With DFT-PBE, we obtain for the ordered Ga0.8Al0.2P(1 0 0) surface (I-4) (4.4 Å film) a surface energy of 1.21 J/m².

With optB88-vdW, we obtain for the RhLaGe3(1 0 0) surface (I4mm) (4.5 Å film) a work function of 4.19 eV.

Calculations on ordered Sn0.5Ge0.5N (Ima2) with DFT (LDA) yield a volume of 13.5 Å³ per atom.

Calculations on Y3AlF12 (Im-3m) with MS2 (remark: doubtful: it includes the strain energy of another functional's geometry) yield an energy of mixing from YF3 and AlF3 in the Pm-3m structure of 54.53 meV/atom.

Calculations on a two-dimensional (2D) nanosheet of NiPS3 (C2/m) (2 layers) with r2SCAN+rVV10 (remark: not the ground state) yield an electron affinity of 4.94 eV.

Calculations on the Ru(1 1 1) surface (Fm-3m) (4.3 Å film) with RPBE yield a density of states within about 0.2 eV of the Fermi level of 1.468 states/eV per atom.

With DFT-PBE, we obtain for the SnHfSr2O6(1 0 0) surface (I4/m) (5.8 Å film) an electron affinity of 2.50 eV.

Calculations on a two-dimensional (2D) nanosheet of GeBiSbTe4 with DFT-PBE yield a calculated widest gap near the Fermi level of 0.396 eV and a calculated gap between filled and empty levels of 0.396 eV.

Calculations on the Sn4As3(10-11) surface (R-3m) (7.0 Å film) with DFT-PBEsol yield a surface energy of 0.58 J/m².

With PET-OMat-S (machine-learned potential), we obtain for the (311) surface of V (Im-3m) (6.8 Å film) a surface energy of 2.60 J/m². In the lab, V (bcc, Im-3m) shows a mean surface energy of 2.5 J/m².

Calculations on ZnCdMg2S3O (Pm) with DFT-r2SCAN (remark: doubtful: it includes the strain energy of another functional's geometry) yield an energy of mixing from Mg2CdZnO4 and Mg2CdZnS4 in the Pm structure of 21.76 meV/atom.

Calculations on CrPdSb2 (P-3m1) with DFT-PBEsol yield a formation energy of -0.12 eV per atom.

Calculations on the GeNiSi(1 1 0) surface (F-43m) (4.0 Å film) with DFT-PBE yield a mean distance to the nearest neighbour of 2.342 Å, a distance between the film's outermost nuclei of 2.249 Å and a shortest distance between two atoms of 2.293 Å.

Calculations on a Sb_Se center in Janus SnSSe (under +0.75% of biaxial strain in the (0001) plane, 1 in 9) with PBE+D3(BJ) (remark: doubtful) yield a net spin moment of the cell of 0.238 μB and a largest spin moment on one atom of 0.031 μB.

Calculations on the In3La(1 1 1) surface (Pm-3m) (5.5 Å film) with PET-OMAD-S (machine-learned potential) yield a surface energy of 0.69 J/m².

With r2SCAN+D3(BJ), we obtain for Cl substituting for S (site 2 of 3) in HfSnS3Se (P3m1) (1 in 12) a substitution energy of 0.09 eV.

With PBE+D3(BJ), we obtain for a two-dimensional (2D) nanosheet of NbHfSe4 (P2/m) (2 layers) a mean distance to the nearest neighbour of 2.618 Å, a height between the outermost atoms of 9.384 Å and a mean spacing of the layers of 6.080 Å.

Calculations on the Te-I(10-11) surface (11.6 Å film) with DFT-PBEsol yield a surface energy of 0.60 J/m².

Calculations on the (0001) surface of beta-Si3N4 (P63/m) (4.4 Å film) with PBE+D3(BJ) yield a surface energy of 3.28 J/m². Experimentally, Si3N4 (phase not stated) has a mean surface energy of 1.8 J/m² (clean powder).

With DFT-PBE, we obtain for rhombohedral Sb (R-3m) (remark: doubtful) a density of states within about 0.4 eV of the Fermi level of 0.206 states/eV per atom.

Calculations on Li2SO (P63mc) with DFT-PBEsol yield a highest zone-centre vibration of the computed cell of 654.6 cm⁻¹.

With optB88-vdW, we obtain for a two-dimensional (2D) nanosheet of GeSb2S2Te2 (R3m) (1 layer) a mean electron effective mass of 0.15 electron masses.

Calculations on a P_C center (next to 4 Ta) in TaSiC2 (P63mc) (1 in 24) with PET-OMAD-S (machine-learned potential) yield a substitution energy of 0.65 eV.

Calculations on Hf2InC MAX phase (P63/mmc) with DFT-r2SCAN yield a density of states within about 0.4 eV of the Fermi level of 0.254 states/eV per atom.